α-cristobalite SiO$_{2}$(101) with a single-silanol density of 4.9 nm⁻², band of the O-H stretch of hydrogen-bonded OH bonded to Si (one mode per cell) at the reacting site before the step Al-O-H* + Hf(NMe2)4 → Al-O-Hf(NMe2)3* + HNMe2 (earlier: AlMe3 monomer binds at O-H and loses Me as CH4, then H2O replaces the grafted group's Me with OH, releasing CH4 (twice)), 1.6 nm² cell
functional: PBEsol
remark: not checked against measurements
per-cell infrared absorption intensity for light polarized normal to the surface: 290 km/mol

(2×1) Si(001) with H termination everywhere else, band of the Ge-Si stretch of SiH3 bonded to Ge (one mode per cell) at the reacting site after the step SiH3Cl(g) → SiH3* + Cl* (at the two atoms of one dimer (bare Ge and bare Ge)), 2.4 nm² cell
functional: PBEsol
remark: not checked against measurements; the product may have lower forms; rough, from few k-points
in-plane IR intensity per cell (x + y): 0.4 km/mol

amorphous InGaZnO4 with 6.9 OH per nm², band of the bend of OH bonded to Ga and In (mixed with the Si-O stretch of O bonded to Ga and Si; the higher in wavenumber of 2 such; one mode per cell) at the reacting site after the step O-SiH2(NHtBu)* + H2O → O-SiH2(OH)* + tBuNH2 (earlier: SiH2(NHtBu)2 binds at O-H and loses NHtBu as tBuNH2), 1.2 nm² cell
functional: rev-vdW-DF2
remark: not checked against measurements; one small patch, and a learned potential made the glass; the product may have lower forms
per-cell infrared absorption intensity for light polarized normal to the surface: 21 km/mol